{"compound": "Cs6BaCl8", "space_group": "Fm-3m, #225", "method": "DFT-r2SCAN", "shear modulus [GPa]": 6, "Young's modulus [GPa]": 15}